Simulation summary

Q: What does GGA-PBEsol give for NaYIn$_{2}$I$_{6}$ (R3)?
A: The mean atomic volume is 41.0 Å³ per atom.

Task: estimate the LDA result for Sc$_{2}$Se$_{3}$ (Fddd) (remark: doubtful).
Answer: electron band mass 0.40 mₑ

Q: What does r²SCAN give for In2PAs (R-3m)?
A: The transverse acoustic velocity v$_{T}$ in polycrystalline form is 2.467 km/s and the Debye temperature derived from elastic moduli is 270.9 K.

Task: estimate the r²SCAN result for beta-TaNO (P2$_{1}$/c) (P = 10 GPa) (remark: doubtful).
Answer: m$_{h}$* (harmonic average over directions) 1.293 mₑ

Q: What does PET-OMat-S+D3(BJ) (machine-learned potential) give for BaFeTeO$_{6}$ (P312)?
A: The lowest optical-branch frequency at the BZ center (negative for an imaginary mode) is 87.90 1/cm.

Q: What does CAM-B3LYP give for Te2O2SeS (Pm) (-1% biaxial strain in the (001) plane)?
A: The calculated energy gap is 5.08 eV.

Task: estimate the TM result for ordered CdSe$_{0.5}$Te$_{0.5}$ (P4/nmm).
Answer: electronic DOS in a window of about ±0.2 eV centered on the Fermi energy 0.254 states/eV per atom

Q: What does r2SCAN+rVV10 give for Ag$_{2}$CoI$_{4}$ (P$\bar{4}$2m) (magnetic ordering: UUD)?
A: The maximum atom-resolved spin moment is 2.442 μ_B and the relative energy vs. the run started with all spins parallel is -3.116 meV per Co atom.

Q: What does LDA give for InTlH$_{6}$ (Fm$\bar{3}$m)?
A: The electronic DOS in a window of about ±0.2 eV centered on the Fermi energy is 0.149 states/eV per atom, the G$_{Hill}$ is 22.73 GPa, the Young's modulus E in the Hill approximation is 58.74 GPa, the VRH Poisson's ratio is 0.292, the isotropic aggregate V$_{P}$ is 4.037 km/s and the transverse acoustic velocity v$_{T}$ in polycrystalline form is 2.189 km/s.

Task: estimate the LAK result for Sr$_{2}$TeSe$_{2}$ (I4/mmm) (P = 3 GPa).
Answer: mean atomic volume 29.9 Å³ per atom

Task: estimate the r²SCAN result for Nb$_{5}$Mn (P4/mmm) (-1% uniaxial deformation along [100]).
Answer: c-axis lattice parameter 9.845 angstrom, density 8.622 g/cm^3, nearest-neighbor distance averaged over all atoms 2.757 angstrom, shortest center-to-vertex distance in the Mn coordination polyhedron 2.701 angstrom, longest Mn bond length in the first coordination shell 2.701 angstrom and ⟨ε$_{⊥}$⟩ 0.357 %

Task: estimate the GGA-PBEsol result for ordered Mg$_{6}$ZnIn$_{1.5}$Ga$_{0.5}$ (P$\bar{6}$) (under biaxial strain of +1% in the (10$\bar{1}$0) plane).
Answer: electronic DOS in a window of about ±0.4 eV centered on the Fermi energy 0.394 states/eV per atom, strain energy E$_{s}$ 1.314 meV atom⁻¹ and mean in-plane stress (negative in compression) 0.863 GPa

Task: estimate the r2SCAN+rVV10 result for Sc$_{3}$Ni$_{2}$Cu (P$\bar{3}$m1).
Answer: calculated energy gap 0.00 eV

Q: What does GGA-PBEsol give for RuSi$_{2}$ (P4/mmm)?
A: The electronic DOS in a window of about ±0.2 eV centered on the Fermi energy is 0.277 states/eV per atom and the Fermi-surface average of v$_{F}$ is 4.433 10⁵ m/s.

Q: What does MACE-MPA-0 (machine-learned potential) give for ScPt$_{2}$Sn (Cmcm)?
A: The K$_{0}$ is 106 GPa.

Task: estimate the OFR2 result for A15 V$_{3}$Ge (applied [001]–[110] shear of +3.38%).
Answer: electronic DOS in a window of about ±0.2 eV centered on the Fermi energy 1.421 states/eV per atom

Task: estimate the r²SCAN result for BC8 Si (+3% uniaxial deformation along [110]).
Answer: density 2.492 g/cm^3, nearest-neighbor distance averaged over all atoms 2.324 angstrom, shortest center-to-vertex distance in the Si coordination polyhedron 2.320 angstrom, longest Si bond length in the first coordination shell 2.441 angstrom and ⟨ε$_{⊥}$⟩ -0.531 %
As measured, Si (Si-III (gamma), cubic, Ia-3) has a density of 2.559 g/cm³ (metastable, after pressure release).

Task: estimate the r²SCAN result for MgZn$_{5}$O$_{6}$ (C222) (under biaxial strain of +1.6% in the (010) plane).
Answer: lattice parameter along the a axis 4.630 angstrom, b 13.32 angstrom, c-axis lattice parameter 4.641 angstrom, density 5.188 g/cm^3, nearest-neighbor distance averaged over all atoms 1.975 angstrom and shortest center-to-vertex distance in the O coordination polyhedron 1.965 angstrom

Task: estimate the GGA-PBEsol result for MnPd$_{2}$Li (Fm$\bar{3}$m).
Answer: electronic DOS in a window of about ±0.2 eV centered on the Fermi energy 0.290 states/eV per atom, Fermi-surface average of v$_{F}$ 6.489 10⁵ m/s, electron spin polarization in an energy window around E$_{F}$ -5.69 %, G$_{Hill}$ 49.68 GPa, Young's modulus E in the Hill approximation 131.3 GPa and c$_{11}$ 159.7 GPa

Task: estimate the LDA result for Cd2HgSnTe4 (P1).
Answer: mean atomic volume 31.8 Å³ per atom

Task: estimate the rev-vdW-DF2 result for TiSn$_{3}$S$_{4}$Se$_{4}$ (Pm) (+1.5% uniaxial deformation along [010]).
Answer: electronic DOS in a window of about ±0.4 eV centered on the Fermi energy 0.298 states/eV per atom, strain energy E$_{s}$ 1.444 meV atom⁻¹ and σ (uniaxial, tension positive) 1.209 GPa

Q: What does HSE give for Mg$_{5}$Zn$_{2}$Se$_{3}$Te$_{4}$ (R3m)?
A: The lattice parameter along the a axis is 4.348 angstrom, the c-axis lattice parameter is 74.72 angstrom, the density is 4.071 g/cm^3 and the nearest-neighbor distance averaged over all atoms is 2.623 angstrom.

Q: What does r²SCAN give for LuMoO$_{4}$ (C2/c)?
A: The net magnetic moment μ is 0.17 μB/atom.

Q: What does GGA-PBEsol give for BaCa2Zn11 (Immm)?
A: The electronic DOS in a window of about ±0.4 eV centered on the Fermi energy is 0.357 states/eV per atom.